Crystal  Space group  System  Method  Remark  Result
cobalt disilicide (CoSi₂)  Fm-3m  free-standing (111) nanofilm (thickness 0.61 nm), 6 atomic layers, Si termination top and bottom, bulk-truncated d_12(Si–Co) = 0.77 Å, ordered Cl adatoms (8.2 nm⁻²) on the top face only, 300 K, I ∥ [10-1]  PBEsol on rescaled r2SCAN geometries  not checked against measurements  ballistic-limit G/W (chemical potential shift Δμ = -0.2 eV) 5.21 G₀/nm; ballistic-limit G/W (chemical potential shift Δμ = -0.1 eV) 4.66 G₀/nm; ballistic-limit G/W (chemical potential shift Δμ = +0.1 eV) 3.43 G₀/nm; ballistic-limit G/W (chemical potential shift Δμ = +0.2 eV) 3.25 G₀/nm
rhodium (Rh)  Fm-3m  free-standing (100) nanofilm (thickness 0.76 nm), 4 atomic planes, ordered array of 6.9 N adatoms per nm² on the upper surface, at 300 K, current flow in the [001] direction  PBEsol on rescaled r2SCAN geometries  not checked against measurements  ballistic conductance divided by width (G_b/W) 13.9 G₀/nm; area-specific ballistic conductance G_bal/A 1.43 ×10¹⁵ S/m²; area-normalized ballistic conductance relative to bulk 0.596; electrical conductivity normalized to the bulk value for the same constant relaxation time 0.347